Simulation summary

Formula	Method	Remark	Result
Pm-3m FeRh(110) on F-43m ZnTe(110)	r²SCAN+rVV10 with HSE06 band edges	this method failed a lab check: a barrier's change between two metals on one substrate	electron barrier 0.981 eV; hole barrier 1.05 eV
graphite contact to 1L WSSe (Se side down)	r²SCAN+rVV10 with HSE06 band edges	this method failed a lab check: a barrier's change between two contacts, against spectra	electron barrier 1.19 eV; hole barrier 0.742 eV
tetragonal V₈N(110)/hexagonal K₃Bi(101̄1)	r²SCAN+rVV10 with HSE06 band edges	this method failed a lab check: a barrier's change between two metals on one substrate	electron barrier -0.433 eV
orthorhombic Ag₃Sn(100)/2H-AgAlO₂(112̄0)	r²SCAN+rVV10 with HSE06 band edges	this method failed a lab check: a barrier's change between two metals on one substrate	electron barrier 0.630 eV; hole barrier 2.25 eV
monoclinic Nb₆C₅(110)/cubic SrF₂(111)	r²SCAN+rVV10 with HSE06 band edges	this method failed a lab check: a barrier's change between two metals on one substrate	electron barrier 2.13 eV; hole barrier 6.94 eV
Fm-3m Au(111) on Pnma LaInO3(110)	r²SCAN+rVV10 with HSE06 band edges	this method failed a lab check: a barrier's change between two metals on one substrate	electron barrier 2.20 eV; hole barrier 2.15 eV
tetragonal Zr₃Te(110)/cubic Rb₂Se(110)	r²SCAN+rVV10 with HSE06 band edges	this method failed a lab check: a barrier's change between two metals on one substrate	electron barrier 0.235 eV; hole barrier 2.40 eV
cubic RuAl(100)/cubic CdS(100), coincidence cell 2	r²SCAN+rVV10 with HSE06 band edges	this method failed a lab check: a barrier's change between two metals on one substrate	electron barrier 0.572 eV; hole barrier 1.54 eV
fcc Pt(110)/cubic TlBr(110)	r²SCAN+rVV10 with HSE06 band edges	this method failed a lab check: a barrier's change between two metals on one substrate	electron barrier 0.719 eV; hole barrier 1.13 eV
tetragonal ZrH₂(101)/rhombohedral GaF₃(101̄1), coincidence cell 2	r²SCAN+rVV10 with HSE06 band edges	this method failed a lab check: a barrier's change between two metals on one substrate	electron barrier 1.14 eV; hole barrier 6.62 eV
ZnF₂(100) (rutile type) covered by Ru(0001)	r²SCAN+rVV10 with HSE06 band edges	-	electron barrier 2.17 eV
Nb(110) on SrO-ended SrTiO3(001) (cubic perovskite structure)	r²SCAN+rVV10 with HSE06 band edges	-	electron barrier 0.0739 eV